Calculated properties

the gas-phase ligand exchange SiBr4 + Al(N(CH3)2)3 → SiBr3N(CH3)2 + Al(N(CH3)2)2Br was studied in ωB97X-D3(BJ), where its Si-Br distance (reacting bond in the first reactant) equals 2.18 Å, its Si-Br Mayer bond order (reacting bond in the first reactant) equals 1.26, its Hirshfeld charge on the Si in the first reactant equals 0.25 e, its Al-N distance (reacting bond in the second reactant) equals 1.78 Å, its Al-N Mayer bond order (reacting bond in the second reactant) equals 1.11 and its Hirshfeld charge on the Al in the second reactant equals 0.58 e.